DFT results

optB88-vdW gives Ag2 Ba2 Sr1 [P4/mbm, tetragonal] a density of states within about 0.4 eV of the Fermi energy of 0.780 states/eV per atom.